NiGa2CrO6 (space group C2/c)
functional: r2SCAN+U
elastic constant C11: 292 GPa
elastic constant C12: 116 GPa
elastic constant C13: 126 GPa
elastic constant C22: 261 GPa
elastic constant C23: 136 GPa
elastic constant C33: 330 GPa